With PBEsol, we obtain for monoclinic RbAuClF₂ (C2/m) an elastic Debye temperature of 99.88 K. Calculations on hexagonal Ta₃WN₄ (P-6m2) with PBEsol yield an elastic Debye temperature of 578.1 K. With HSE06, we obtain for orthorhombic KAu₂ (Imma) an elastic Debye temperature of 138.5 K. With HSE06, we obtain for monoclinic MgCd₂AsClI₂ (Pm) an elastic Debye temperature of 133.6 K. Calculations on TiCu2Si (P4/mmm) with PBEsol yield an elastic Debye temperature of 476.5 K. Calculations on tetragonal InGaSb₂ (I-42d) with PBEsol yield an elastic Debye temperature of 221.2 K. Calculations on tetragonal Mg₂ZnCdTe₄ (I-4) with PBEsol yield an elastic Debye temperature of 182.7 K. With HSE06, we obtain for MoNi2Zn (P4/mmm) an elastic Debye temperature of 471.1 K. With PBEsol, we obtain for cubic Co₂AlSi (Fm-3m) an elastic Debye temperature of 617.1 K. With HSE06, we obtain for orthorhombic LaPt₄Zn (Cmmm) an elastic Debye temperature of 254.1 K. Calculations on orthorhombic InGa₂Sb₃ (Imm2) with PET-OMAD-S (machine-learned potential) yield an elastic Debye temperature of 212.9 K. With PBEsol, we obtain for monoclinic Ta₂TiGeSi₅ (C2) an elastic Debye temperature of 566.1 K. Calculations on monoclinic CaCd₂Sb₂ (C2/m) with PBEsol yield an elastic Debye temperature of 199.5 K. Calculations on tetragonal RbAuH₃ (I4/mmm) with PBEsol yield an elastic Debye temperature of 180.9 K. Calculations on rhombohedral MgZn₄S₃Se₂ (R3m) with PBEsol yield an elastic Debye temperature of 304.7 K. Calculations on tetragonal Cd₅S₄Te (I-4) with PBEsol yield an elastic Debye temperature of 203.0 K. With MACE-MPA-0 (machine-learned potential), we obtain for orthorhombic Ga₅AlAs₄Sb₂ (Pmm2) an elastic Debye temperature of 270.6 K. With PBEsol, we obtain for tetragonal Ti₄Si₃Pd (P4/mmm) an elastic Debye temperature of 488.6 K. With PBEsol, we obtain for tetragonal Li₂BeZnSb₂ (P-4m2) an elastic Debye temperature of 316.1 K. Calculations on orthorhombic In₂Ga₃AsP₄ (Imm2) with PET-OMat-S (machine-learned potential) yield an elastic Debye temperature of 333.1 K. Calculations on cubic Ca₂CuGa (Fm-3m) with PBEsol yield an elastic Debye temperature of 285.4 K. With PBEsol, we obtain for rhombohedral LuNaSSe (R-3m) an elastic Debye temperature of 167.8 K. Calculations on hexagonal SrLiAs (P-6m2) with PBEsol yield an elastic Debye temperature of 309.4 K. With PBEsol, we obtain for tetragonal Cs₃AuCl₂ (I4/mmm) an elastic Debye temperature of 111.1 K. With HSE06, we obtain for rhombohedral Hf₂AlN (R-3m) an elastic Debye temperature of 404.8 K. With PBEsol, we obtain for trigonal Cd₃MgS₂Se₂ (P3m1) an elastic Debye temperature of 208.1 K. Calculations on dhcp Cu with PET-OMAD-S (machine-learned potential) yield an elastic Debye temperature of 355.7 K. Experiment gives Cu (phase not stated) a Debye temperature of 315 K (14 to 773 K, calorimetric, fit over the temperature range). With PBEsol, we obtain for Li2RaGeSe4 (I-42m) an elastic Debye temperature of 206.2 K. Calculations on monoclinic InTaO₄ with r2SCAN yield an elastic Debye temperature of 442.7 K. With PBEsol, we obtain for tetragonal Ag₂TeI₄ (I4/m) an elastic Debye temperature of 112.9 K. Calculations on cubic ZrTiMoPd (F-43m) with PBEsol yield an elastic Debye temperature of 374.5 K. With LDA, we obtain for tetragonal K₂AlInTe₄ (I-42m) an elastic Debye temperature of 183.0 K.